r²SCAN run on In₃Al₃Sb₅As (No. 156) finished: lowest optical phonon at the zone centre (negative if imaginary) = 25.70 cm⁻¹, mean lattice thermal conductivity at 300 K = 13.06 W/(m K), lattice thermal conductivity across the c axis at 300 K = 15.79 W/(m K), mean lattice thermal conductivity at 300 K with a single isotope of each element = 13.21 W/(m K)
GAM run on ZrRu₂Ge (No. 123) finished: lowest optical phonon at the zone centre (negative if imaginary) = 158.0 cm⁻¹
PET-OMat-S (machine-learned potential) run on BaZnIn₂Ge (No. 44) finished: lowest optical phonon at the zone centre (negative if imaginary) = 11.58 cm⁻¹
PBEsol run on AuInTe4 (C2/m), -3% biaxial strain in the (001) plane finished: lowest optical phonon at the zone centre (negative if imaginary) = 34.52 cm⁻¹
PBEsol run on NaGeP (No. 186) finished: lowest optical phonon at the zone centre (negative if imaginary) = 48.54 cm⁻¹, mean electronic relative permittivity = 10.75, long-wavelength refractive index (mean over directions) = 3.279
PET-OMAD-S (machine-learned potential) run on B1 SrO, +3.6% shear strain between [001] and [110] finished: lowest optical phonon at the zone centre (negative if imaginary) = 194.3 cm⁻¹
PBEsol run on Nb₄Co₃Ir (No. 139), -1.5% uniaxial strain along [110] finished: lowest optical phonon at the zone centre (negative if imaginary) = 55.89 cm⁻¹
MACE-MPA-0 (machine-learned potential) run on B11 TiAg (No. 129) finished: lowest optical phonon at the zone centre (negative if imaginary) = 85.10 cm⁻¹
PBEsol run on Cd₄HgS₃Te₂ (No. 160), +2.25% shear strain between [11-20] and [1-100] finished: lowest optical phonon at the zone centre (negative if imaginary) = 20.00 cm⁻¹
HSE06 run on BaNiLiGa (No. 160) finished: lowest optical phonon at the zone centre (negative if imaginary) = 22.26 cm⁻¹
PET-OMAD-S (machine-learned potential) run on Ca₄PAsBr₂ (No. 10) finished: lowest optical phonon at the zone centre (negative if imaginary) = 62.85 cm⁻¹
LDA run on B₄PAsSb₂ (No. 160) finished: lowest optical phonon at the zone centre (negative if imaginary) = 82.49 cm⁻¹
HSE06 run on LaCu₂BiO₂Se₂ (No. 99), +1.5% biaxial strain in the (100) plane, other dimensions held finished: lowest optical phonon at the zone centre (negative if imaginary) = 18.56 cm⁻¹
HSE06 run on Fe₅Pt (No. 65) finished: lowest optical phonon at the zone centre (negative if imaginary) = -222.5 cm⁻¹
r²SCAN run on Sc₅Co₄Ni (No. 123), +0.8% uniaxial strain along [100] finished: lowest optical phonon at the zone centre (negative if imaginary) = 65.31 cm⁻¹
GAM run on MgHg₄SeTe₄ (No. 44) finished: lowest optical phonon at the zone centre (negative if imaginary) = 12.68 cm⁻¹